Calculated properties

At the HSE06 hybrid DFT level, a neutral vacant oxygen site (Va(O)) (site 3 of 3) in LaTeO4F [C2/m, monoclinic] (supercell of 28 atoms) shows a mean outward shift of the defect site's first shell of neighbours of -0.217 Å and a largest shift of a host atom of 0.444 Å.
According to r2SCAN meta-GGA, a neutral As-on-Ni antisite (4-fold site) in La2PdNi3As4 [P-4m2] (30-atom cell) has a mean outward shift of the defect site's first shell of neighbours of 0.324 Å and a largest shift of a host atom of 0.343 Å.